Computed values

[PET-OMat-S (machine-learned potential)] CoGeNiSi [P2₁/m, #11]: atomic volume = 12.7 Å³/atom
[r2SCAN] TaSiC2 [R3m], (11-20) surface, 8.0 Å film: ⟨d_NN⟩ = 1.902 angstrom, film thickness t from the outermost nuclear positions = 6.537 angstrom, minimum atomic pair distance r_min = 1.800 angstrom
[PBE+D3] magnesium telluride [F4̄3m, #216]: direction-averaged hole mass m_h (harmonic mean) = 0.422 m_0
[PBEsol] CaFeO₆Si₂ [C2/c, #15], N replacing O (site 1 of 3), N doping level: 8.33%: total magnetic moment per cell = 9.001 Bohr magnetons, maximum atom-resolved spin moment = 3.801 Bohr magnetons
[MS2] Ga4TeSeS2, sheet (remark: doubtful: it includes the strain energy of another functional's geometry): alloy formation energy referenced to the corresponding Ga₂SeS and Ga₂TeS sheets = 0.995 meV/atom
[PBE0] ordered W₀.₅Mo₀.₅O₃ [P4mm, #99], Cr replacing Mo, 1 of 4 replaced (remark: doubtful): computed widest DOS gap near the Fermi level E_F = 1.308 eV
[r2SCAN] As₃In₆PSb₂ [P3m1, #156], neutral missing As atom (site 1 of 3), 36-atom simulation cell, with respect to the elemental phases (remark: doubtful): energy of formation = 0.75 eV
[PBEsol] CsCl-type AlPd, (110) facet, slab thickness = 10.9 Å: computed band gap = 0.00 eV